Calculated properties

## AlPt3V12 in Pmmm
r2SCAN meta-GGA results
remark: metallic, and in good metals electrons carry most of the heat
Pugh ratio (K/G): 1.77
longitudinal elastic wave velocity (v_l): 6.12 km/s
shear sound velocity: 3.47 km/s
average speed of sound: 3.86 km/s
Debye characteristic temperature: 481 K
κ_min: 1.3 W/m-K

## Al5FeRh4 in P4/mmm
r2SCAN meta-GGA results
remark: metallic, and in good metals electrons carry most of the heat
Pugh ratio (K/G): 1.54
longitudinal elastic wave velocity (v_l): 6.76 km/s
shear sound velocity: 3.99 km/s
average speed of sound: 4.42 km/s
Debye characteristic temperature: 561 K
κ_min: 1.5 W/m-K

## NbAuGa2 in P4/mmm
r2SCAN meta-GGA results
remark: metallic, and in good metals electrons carry most of the heat
Pugh ratio (K/G): 2.74
longitudinal elastic wave velocity (v_l): 4.54 km/s
shear sound velocity: 2.25 km/s
average speed of sound: 2.53 km/s
Debye characteristic temperature: 297 K
κ_min: 0.78 W/m-K

## FeH6O12P3 in R-3c
r²SCAN+U results
Pugh ratio (K/G): 2.30
longitudinal elastic wave velocity (v_l): 5.44 km/s
shear sound velocity: 2.85 km/s
average speed of sound: 3.19 km/s
Debye characteristic temperature: 412 K
κ_min: 1.2 W/m-K

## C10H8N2O in P-1
r²SCAN+rVV10 results
Pugh ratio (K/G): 2.58
longitudinal elastic wave velocity (v_l): 3.52 km/s
shear sound velocity: 1.78 km/s
average speed of sound: 2.00 km/s
Debye characteristic temperature: 277 K
κ_min: 0.86 W/m-K

## AgAu2YZn2 in P-3m1
r2SCAN meta-GGA results
remark: metallic, and in good metals electrons carry most of the heat
Pugh ratio (K/G): 2.92
longitudinal elastic wave velocity (v_l): 3.71 km/s
shear sound velocity: 1.80 km/s
average speed of sound: 2.02 km/s
Debye characteristic temperature: 227 K
κ_min: 0.58 W/m-K

## GeLaMg2 in P4/mmm
r2SCAN meta-GGA results
remark: metallic, and in good metals electrons carry most of the heat
Pugh ratio (K/G): 1.41
longitudinal elastic wave velocity (v_l): 4.69 km/s
shear sound velocity: 2.83 km/s
average speed of sound: 3.13 km/s
Debye characteristic temperature: 320 K
κ_min: 0.68 W/m-K

## Al15Cu2La5Pt3 in I4mm
r2SCAN meta-GGA results
remark: metallic, and in good metals electrons carry most of the heat
Pugh ratio (K/G): 1.78
longitudinal elastic wave velocity (v_l): 5.19 km/s
shear sound velocity: 2.94 km/s
average speed of sound: 3.27 km/s
Debye characteristic temperature: 358 K
κ_min: 0.83 W/m-K